Computed values

* surface reaction NHN_ads → NH_ads + N_ads on single-crystal Rh(100): rev-vdW-DF2 (remark: this method missed its lab check) activation energy from the adsorbed reactant 0.83 eV